We ran RPBE ΔSCF on r²SCAN+rVV10 geometries on a C atom (in C6H5CoO; bonded to H, 2 C and Co; one of 5 alike) of the adsorbed product of the step CoCp(CO)2 → Co(C5H5)(CO)* + CO* on bare W(110) (coverage 0.88 per nm²) (remark: its lab check passed, but had no case like this; the product may have lower forms) and found that its C 1s core-electron binding energy (CEBE) from EF on a scale anchored to one measured line is 284.47 eV. When a surface Al atom (bonded to 6 Ru and 3 Al, and to Ti of the adsorbate; 0.1 Å below the adsorbate-free surface's top heavy atom; one of 2 alike) beside reacted TiBr4 (split into Br3Ti (on Al and Ru) and Br (on Ru)) on bare RuAl(110) surface (surface coverage 1.00 nm⁻²) is calculated with r²SCAN ΔSCF on r²SCAN+rVV10 geometries (remark: its lab check passed, but had no case like this; other products may be lower), the ΔBE(Al 2p3/2) vs. the substrate peak is 0.24 eV, the Al 2p3/2 initial-state shift vs. the substrate line is 0.47 eV and the final-state relaxation term in BE(Al 2p3/2) − BE(substrate Al 2p3/2) is -0.23 eV. We ran DD-PBE0 on H interstitial in an amorphous In-Ga mixed oxide (In:Ga = 3:1 by moles of metal) (number of atoms: 180, sample index: 1) (remark: a learned potential made the glass; the activation energy is too high, to judge by measurements) and found that its long-range migration barrier from the lowest-energy site, charge state +1 is 1.33 eV. When the polar Pca2₁ phase of HfO2 with 6.25 cat.% C (stress-free, Hf30C2O64 SQS supercell, one configuration) is calculated with r²SCAN+rVV10, the volume/cation is 33.14 Å^3 and the avg. polar displacement of anions vs. ideal fluorite lattice sites is 0.262 angstrom.